DFT results

| Formula | Space group | Theory | Theoretical direct band gap [eV] |
|---|---|---|---|
| half-Heusler TiNiSn | F-43m | hybrid DFT (HSE06) | 1.60 |